{"formula": "Sm₅Bi₃", "sg": "P6₃/mcm", "xc": "DFT-r2SCAN", "V/N [Å³/atom]": 30.8}